Lu<sub>3</sub>Si<sub>5</sub> deposited on SiGe(110) by r2SCAN => areal energy density of the interface 0.615 J/m2
C<sub>49</sub>-TiSi<sub>2</sub> deposited on CdSe(0001) by r2SCAN => areal energy density of the interface -0.00634 J/m2
Ir deposited on GaSb(110) by r2SCAN => areal energy density of the interface 0.797 J/m2
Re on InGaAs2(001) by r2SCAN => areal energy density of the interface 1.40 J/m2
Ag deposited on ZnSe(110) by r2SCAN => areal energy density of the interface 0.813 J/m2
K deposited on SiGe(001) by r2SCAN => areal energy density of the interface -0.0815 J/m2
WGe<sub>2</sub> deposited on InGaAs<sub>2</sub>(001) by r2SCAN => areal energy density of the interface 1.38 J/m2
Au deposited on Cd<sub>2</sub>SeTe(110) by r2SCAN => areal energy density of the interface 0.664 J/m2
TiAl deposited on InAlAs<sub>2</sub>(110) by r2SCAN => areal energy density of the interface 0.281 J/m2
Zr5Si3 on GaAs(001) by r2SCAN => areal energy density of the interface 0.228 J/m2
Ru2Si on InP(001) by r2SCAN => areal energy density of the interface 0.589 J/m2
Sc5Si3 on Ge(111) by r2SCAN => areal energy density of the interface -0.0173 J/m2